We ran rev-vdW-DF2 on Sr2Pb4O4BrCl3 in #1 and found that its excess enthalpy over a mechanical mixture of C2/m SrPb2O2Cl2 and C2/m SrPb2O2Br2 is 1.048 meV atom⁻¹.